DFT results

Task: estimate the rVV10 result for a freestanding sheet of C (space group R-3m, No. 166) (4L) (remark: doubtful; without LO-TO splitting).
Answer: maximum zone-center phonon frequency (no LO-TO splitting) 1552 cm-1